{"formula": "InSb3S6", "sg": "Cmc2_1", "xc": "r2SCAN+rVV10 with independent particles and HSE06's gap, at long wavelengths", "static birefringence Δn (IPA)": 0.220, "long-wavelength refractive index (IPA)": 3.01}
{"formula": "Na4CuO3", "sg": "Cc", "xc": "r2SCAN+U with independent particles and r2SCAN+U's gap, at long wavelengths", "static birefringence Δn (IPA)": 0.231, "long-wavelength refractive index (IPA)": 1.84}